First-principles data

LAK on r2SCAN geometries gives an In atom (bonded to 6 O; 3.78 Å from the defect) at interstitial H (charge -1; as a hydroxyl; nearest metals Ga at 2.4 Å, Ga at 2.5 Å, Zn at 2.8 Å, Ga at 2.9 Å and Ga at 3.1 Å) in glassy InGaZnO4 (remark: such values missed their lab check, which had only other elements; a learned potential made the glass; metals trap two of the electrons, and in HSE06 such forms are almost never as stable as charge +1) a ¹¹⁵In quadrupole coupling C_Q (eQV_zz/h) of 247 MHz.